According to HSE06 on r2SCAN geometries, an O atom (bonded to 1 In and 2 Ga; 2.78 Å from the defect) at an O vacancy holding one H (charge -1; as H on metal; the missing O was bonded to 2 In and 1 Ga; nearest metals Ga at 1.8 Å, In at 2.2 Å, In at 2.5 Å, Ga at 3.2 Å and In at 3.5 Å) in a-InGaZnO4 at a low density of 5.24 g/cm³ (remark: such values missed their lab check; a learned potential made the glass; metals trap two of the electrons, and in HSE06 such forms are almost never as stable as charge +1; includes a lasting rearrangement of the glass) has a ¹⁷O NMR quadrupolar coupling parameter C_Q of 5.02 MHz.